Computed values

| Formula | Symmetry | System | Functional | Remark | Result |
|---|---|---|---|---|---|
| Al₂SiTe | I-42d, No. 122 | Si vacancy (V_Si), in the growth that favours it most | r2SCAN+rVV10 with HSE06 band edges | further charges may be stable | defect formation energy at the valence band maximum (q = -4) 8.68 eV |
| GST124 | R3m, No. 160 | Sb antisite on the Ge site (Sb_Ge), in the growth that favours it most | r2SCAN+rVV10 with HSE06 band edges | further charges may be stable | defect formation energy at the valence band maximum (q = +1) 0.04 eV; defect formation energy at the valence band maximum (q = 0) 0.44 eV |
| zinc gallate | Imma, No. 74 | N on the O site (N_O), site 8i at 0.24 0.25 1.0, in the growth that favours it most | r2SCAN with HSE06 band edges | - | defect formation energy at the valence band maximum (q = 0) 2.27 eV; defect formation energy at the valence band maximum (q = -1) 4.09 eV |
| Ge₃SeS₂ | P2₁/m, No. 11 | H interstitial defect (Hᵢ), in the growth that favours it most | r2SCAN+rVV10 with HSE06 band edges | - | defect formation energy at the valence band maximum (q = +1) 1.06 eV; defect formation energy at the valence band maximum (q = -1) 1.86 eV |